Simulation summary

RPBE on rescaled rev-vdW-DF2 geometries predicts that a layer of atomic O on the Ir(111) surface (O coverage of 10.3 atoms/nm²) (remark: the same calculation in rev-vdW-DF2 missed its lab check on pure metals) has a mean adsorption energy per O atom (O taken from gaseous H2O minus H2, negative if exothermic) of 1.22 eV. RPBE on rescaled rev-vdW-DF2 geometries gives a layer of atomic O on the Si-terminated tetragonal WSi2(112) surface (O coverage of 9.7 atoms/nm²) (remark: the same calculation in rev-vdW-DF2 missed its lab check on pure metals; the layer reconstructs the surface, and other reconstructions may be lower) a mean adsorption energy per O atom (O taken from gaseous H2O minus H2, negative if exothermic) of -0.93 eV. r2SCAN+rVV10 on rescaled rev-vdW-DF2 geometries gives a layer of atomic O on the Al/Ni-terminated NiAl(110) surface (O coverage of 10.0 atoms/nm²) (remark: the same calculation in rev-vdW-DF2 missed its lab check on pure metals) a mean adsorption energy per O atom (O taken from gaseous H2O minus H2, negative if exothermic) of -1.16 eV. rev-vdW-DF2 gives a layer of atomic O on the Ni/Si-terminated NiSi(111) surface (axes b < a < c, 5.2 O atoms/nm²) (remark: this method missed its lab check on pure metals; the layer reconstructs the surface, and other reconstructions may be lower) a mean adsorption energy per O atom (O taken from gaseous H2O minus H2, negative if exothermic) of -1.09 eV.